Simulation summary

Al<sub>3</sub>Ga<sub>3</sub>N<sub>5</sub>P in No. 156, under uniaxial strain of -1% in the [1-100] direction
functional: GGA-PBE
N(E) within ~0.4 eV of E<sub>F</sub>: 0.060 states/eV per atom
strain-induced change in total energy: 0.979 meV per atom
tension-positive uniaxial stress: -2.459 GPa

Si7C9 in Pmm2
functional: LDA
N(E) within ~0.4 eV of E<sub>F</sub>: 0.065 states/eV per atom

ordered HfGe<sub>0.5</sub>Si<sub>0.5</sub>Te<sub>4</sub> in No. 47
functional: r²SCAN
N(E) within ~0.4 eV of E<sub>F</sub>: 0.540 states/eV per atom

D8m W<sub>5</sub>Si<sub>3</sub>, under uniaxial strain of -1% in the [001] direction
functional: GGA-PBEsol
N(E) within ~0.4 eV of E<sub>F</sub>: 0.544 states/eV per atom
strain-induced change in total energy: 1.657 meV per atom
tension-positive uniaxial stress: -3.634 GPa

V<sub>2</sub>C in No. 227
functional: WC
N(E) within ~0.4 eV of E<sub>F</sub>: 0.934 states/eV per atom

Zr10CrSb5 in I422, +1% uniaxial strain along [110]
functional: revPBE
N(E) within ~0.4 eV of E<sub>F</sub>: 0.879 states/eV per atom
strain-induced change in total energy: 1.254 meV per atom
tension-positive uniaxial stress: 1.789 GPa

Ti<sub>2</sub>Zr<sub>3</sub>HfN<sub>6</sub> in No. 8, (001) in-plane biaxial strain of -0.5%
functional: GGA-PBEsol
N(E) within ~0.4 eV of E<sub>F</sub>: 0.371 states/eV per atom
strain-induced change in total energy: 0.929 meV per atom
mean biaxial stress (tension positive): -2.778 GPa

NiPdGeSi in No. 6, under uniaxial strain of -1% in the [100] direction
functional: GGA-PBEsol
N(E) within ~0.4 eV of E<sub>F</sub>: 0.281 states/eV per atom
strain-induced change in total energy: 0.601 meV per atom
tension-positive uniaxial stress: -1.433 GPa